When the (001) face of triclinic Zn24Ni15Ca [P-1, triclinic] (slab: large) is calculated with r²SCAN, the adsorption energy of C by r2SCAN is 2.91 eV, the adsorption energy of O by r2SCAN is -0.72 eV and the adsorption energy of C less that of O by r2SCAN is 3.63 eV.
We ran r²SCAN on monoclinic Sc3CsO5 [P21/m, monoclinic] and found that its density is 4.10 g/cm³, its energy above competing phases is 31 meV/atom and its cohesive energy is 6.41 eV/atom.
We ran r²SCAN on the (0001) surface of CaAu3Cd2 [P63/mmc] (another cut) and found that its work function is 4.11 eV.
When hexagonal NiHfAs [P63/mmc, hexagonal] is calculated with r²SCAN, the formation energy is -0.75 eV per atom.
In the lab, MoN (hexagonal) shows a density of 9.2 g/cm³ (298 K). When cubic MoN [Pm-3m, cubic] is calculated with PBEsol, the density is 8.10 g/cm³, the energy above competing phases is 109 meV/atom and the states at Fermi level is 0.41 per eV per atom.
We ran r2SCAN+rVV10 on the (11-20) face of rhombohedral BN [R3m, rhombohedral] and found that its ionization potential is 6.89 eV.
When orthorhombic HgLi2Cl4 [Imma, orthorhombic] is calculated with r2SCAN+rVV10, the mean electron effective mass is 0.46 electron masses.
When the (0001) face of triclinic Cr9Si2O15(CH3)2(BO3) [P-1, triclinic] is calculated with r2SCAN+U+rVV10, the surface energy is 0.04 J/m².
When orthorhombic VAg2CsSe3S [Ama2, orthorhombic] is calculated with r²SCAN, the formation energy is -0.78 eV per atom.
When Y3Sc7O14 [Amm2] is calculated with r²SCAN, the net magnetic moment is 0.00 μB per atom.
We ran r²SCAN on hexagonal ZnV2TaC2 [P63/mmc, hexagonal] and found that its theoretical band gap is 0.00 eV.
We ran HSE06 on Li7CuGa8S16 [P-4] and found that its theoretical band gap with spin-orbit coupling is 3.48 eV.
When Cr2Be3Si [P4332] (no spin) is calculated with r²SCAN, the density is 4.70 g/cm³, the cohesive energy is 4.00 eV/atom and the states at Fermi level is 0.621 per eV per atom.
When the (10-10) surface of RbTaO3 [P63/mmc] is calculated with r²SCAN (remark: may be polar), the surface energy is 1.06 J/m².
When tetragonal Sn3NiY [I4/mmm, tetragonal] is calculated with r²SCAN, the volume is 23.1 Å³ per atom.
When orthorhombic PtSr3Se2 [Cmcm, orthorhombic] is calculated with r2SCAN+rVV10, the density is 5.85 g/cm³, the energy above competing phases is 49 meV/atom, the cohesive energy is 4.70 eV/atom and the states at Fermi level is 0.08 per eV per atom.